DFT results

[rev-vdW-DF2//PBE0-D3(BJ)] the gas-phase reaction BH2N(C(CH3)(NCH3))(CH3) → BHN(C(CH3)(NCH3))(CH3) + H (remark: not checked against measurements): ΔH_rxn at 298 K = 356.0 kJ/mol
[CCSD(T)//PBE0-D3(BJ)] gas-phase reaction Te(NHMe)2 → TeH(NHMe) + HN=CH2 (remark: not checked against measurements): heat of reaction at 298 K (ΔH, negative if exothermic) = 76.2 kJ/mol